Computed values

- HfO₂(-111) (monoclinic, fluorinated, F coverage 18.3 nm⁻²), surface Hf atom (bonded to 3 O and 4 F, and to P of the adsorbate; 2.1 Å below the adsorbate-free surface's top heavy atom) beside intact adsorbed PH3, surface coverage 0.76 nm⁻²: r²SCAN on r²SCAN+rVV10 geometries (remark: the surface is metastable, as it has a lower form; a bond of the surface opens) net Bader charge of the hafnium atom in the ground state 2.67 e, Bader charge on core-ionised Hf, counting the hole's positive charge 2.79 e
- hydroxylated anatase TiO₂(001) slab with 4.7 terminally bound OH per nm² of surface, Hf atom (bonded to 4 N, and to 2 O of the surface) of intact adsorbed Hf(NMe2)4, surface coverage 0.78 nm⁻²: r²SCAN on r²SCAN+rVV10 geometries (remark: the real surface's full reconstruction is left out; at best metastable, as a reacted form is lower) net Bader charge of the hafnium atom in the ground state 2.46 e, Bader charge on core-ionised Hf, counting the hole's positive charge 2.48 e, gain in QTAIM electron population of the adsorbate due to the core hole (exaggerates the charge transfer) 0.33